First-principles data

Task: estimate the ωB97X-D3(BJ) result for Al(OH)Cl2 + H2O → Al(OH)2Cl + HCl (gas-phase protonolysis).
Answer: ΔS of reaction at 1 bar and 298 K -6.8 J/(mol K) and zero-point energy correction to the reaction enthalpy -5.9 kJ mol⁻¹

Q: What does ωB97X-D3(BJ) give for the gas-phase protolysis of the aluminum complex Al(CH3CH(CH3)O)(CH3)2 by HBr to give Al(CH3CH(CH3)O)(CH3)Br + CH4?
A: The ΔS of reaction at 1 bar and 298 K is -21.5 J/(mol K) and the zero-point energy correction to the reaction enthalpy is 12.6 kJ mol⁻¹.

Q: What does ωB97X-D3(BJ) give for SiF(OCH3)3 + HF → SiF2(OCH3)2 + CH3OH (gas-phase protonolysis)?
A: The ΔS of reaction at 1 bar and 298 K is 30.7 J/(mol K) and the zero-point energy correction to the reaction enthalpy is 5.6 kJ mol⁻¹.

Task: estimate the ωB97X-D3(BJ) result for the gas-phase protolysis TaH3Cp2 + HI → TaH3CpI + CpH.
Answer: ΔS of reaction at 1 bar and 298 K 54.1 J/(mol K) and zero-point energy correction to the reaction enthalpy 5.1 kJ mol⁻¹

Q: What does ωB97X-D3(BJ) give for TaH3Br2 + AlH3 → TaH4Br + AlH2Br (gas-phase ligand exchange)?
A: The ΔS of reaction at 1 bar and 298 K is 18.0 J/(mol K) and the zero-point energy correction to the reaction enthalpy is -1.5 kJ mol⁻¹.

Q: What does ωB97X-D3(BJ) give for the abstraction reaction BBr3 + GeH3 → BBr2 + GeH3Br in the gas phase?
A: The ΔS of reaction at 1 bar and 298 K is 15.1 J/(mol K) and the zero-point energy correction to the reaction enthalpy is 4.5 kJ mol⁻¹.

Q: What does ωB97X-D3(BJ) give for the gas-phase reaction MoOCl4 + Si(OCH3)(OSiH3)3 → MoO(CH3O)Cl3 + SiCl(OSiH3)3 (second reactant: a molecular model of a methoxy group; surface modeled: silica)?
A: The ΔS of reaction at 1 bar and 298 K is -0.1 J/(mol K).

Q: What does ωB97X-D3(BJ) give for the protolysis of Mo(N(CH3)2)4 by N2H4 in the gas phase, giving Mo(N(CH3)2)3(NH2NH) and HN(CH3)2?
A: The ΔS of reaction at 1 bar and 298 K is 7.5 J/(mol K) and the zero-point energy correction to the reaction enthalpy is 4.7 kJ mol⁻¹.